Q: What does RPBE give for MnFePt2Ni4 (No. 12) (+2.25% strain along the [001] axis, no transverse cell relaxation)?
A: The D(E) averaged from about 0.2 eV below to about 0.2 eV above EF is 0.719 states/eV per atom, the spin polarization near the Fermi level is -45.30 % and the largest on-site spin moment is 3.517 μ_B.

Task: estimate the GGA-PBEsol result for HfCo2Si (No. 123) (ε_[110] = +1%, uniaxial).
Answer: atomic volume 12.5 Å³/atom